DFT results

Q: What does LDA give for PdV (Pmma) (ε_[100] = -0.75%, uniaxial)?
A: The density of states within about 0.2 eV of the Fermi level is 1.211 states/eV per atom and the mean Fermi velocity is 2.739 10⁵ m/s.

Task: estimate the HSE06 result for Mg2SiGe2 (Cm).
Answer: computed band gap 0.00 eV